{"formula": "B8 MgTe", "case": "substitutional Sn on the Te site (Sn_Te), 1 in every 36 substituted", "xc": "r²SCAN+rVV10", "net spin magnetization integrated over the cell [μ_B]": 2, "largest atomic spin magnetic moment [μ_B]": 0.627}
{"formula": "Fe4Pt", "sg": "I4/m", "case": "Zn substituting for Pt, 1 in 5", "xc": "BEEF-vdW", "DOS within ~0.4 eV of EF [states/eV per atom]": 0.713, "spin polarisation near the Fermi level [%]": -47.15, "net spin magnetization integrated over the cell [μ_B]": 54.57, "largest atomic spin magnetic moment [μ_B]": 2.693}
{"formula": "CsLiMnTe2", "sg": "I-4m2", "case": "neutral interstitial Li (Li_i), cell size N_atoms = 45", "xc": "r²SCAN+rVV10", "remark": "not the ground state", "net spin magnetization integrated over the cell [μ_B]": 44, "largest atomic spin magnetic moment [μ_B]": 4.521}
{"formula": "TiNb2Ru3(10-10) surface", "sg": "P-3m1", "case": "15.2 Å slab", "xc": "HISS", "calculated E_gap [eV]": 0.00}
{"formula": "Sn2Si4C3Ge3", "sg": "P1", "case": "neutral Si vacancy (site 4 of 4), 24-atom cell", "xc": "r²SCAN+SOC", "DOS within ~0.4 eV of EF [states/eV per atom]": 0.160}
{"formula": "Fe5Zn", "sg": "Cmmm", "xc": "r²SCAN", "net magnetization [μB/atom]": 2.10}
{"formula": "Ga2Al2PAs3", "sg": "Amm2", "case": "substitutional In on the Al site (In_Al) (next to 2 As and 2 P), 1 in every 8 substituted", "xc": "r²SCAN", "calculated widest band gap in the vicinity of the Fermi level [eV]": 1.534, "calculated gap between the highest occupied and lowest unoccupied levels [eV]": 1.534}
{"formula": "Y3Zn2Al3", "sg": "Cmcm", "xc": "MACE-MPA-0 (machine-learned potential)", "bulk modulus B [GPa]": 60}
{"formula": "Y4Zr3O12", "sg": "P-1", "case": "substitutional P on the O site (P_O) (site 1 of 6), 1 in every 24 substituted", "xc": "HSE", "lattice parameter along the a axis [Å]": 6.264, "lattice parameter b [Å]": 6.486, "lattice parameter c [Å]": 6.576, "volume change per atom [%]": 2.414}
{"formula": "In2Te3", "sg": "C2/m", "xc": "HSE06+D3", "average layer spacing d_avg [Å]": 7.598}
{"formula": "ordered CdSe0.25Te0.75", "sg": "Pm", "xc": "r²SCAN", "lattice parameter along the a axis [Å]": 7.899, "lattice parameter b [Å]": 4.565, "lattice parameter c [Å]": 15.13}
{"formula": "Sr2PdIn2", "case": "(001) film, about 11 Å thick (on the ordered crystal's own axes)", "xc": "r²SCAN", "DOS within ~0.2 eV of EF [states/eV per atom]": 0.734}
{"formula": "RbZnP(11-20) surface", "sg": "P-6m2", "case": "6.1 Å slab", "xc": "r²SCAN", "E_vac − E_CBM [eV]": 2.26}
{"formula": "Au2Bi2O2SeS", "sg": "Imma", "xc": "r²SCAN", "cell volume per atom [Å^3/atom]": 19.1}
{"formula": "TaMoSe3Te", "case": "substitutional Ga on the Mo site (Ga_Mo) (next to 3 Se and 3 Te) in a sheet, 1 in every 6 substituted", "xc": "r²SCAN", "remark": "doubtful: a label or description may not fit the structure that was computed", "mean dopant-site bond length (CN = 6) [Å]": 2.794}
{"formula": "Ba3ScTi2O9", "sg": "P-3m1", "case": "neutral Sc antisite on the Ti site (Sc_Ti), cell size N_atoms = 30", "xc": "PBEsol+U", "DOS within ~0.4 eV of EF [states/eV per atom]": 0.652, "spin polarisation near the Fermi level [%]": -1.88, "largest atomic spin magnetic moment [μ_B]": 0.017}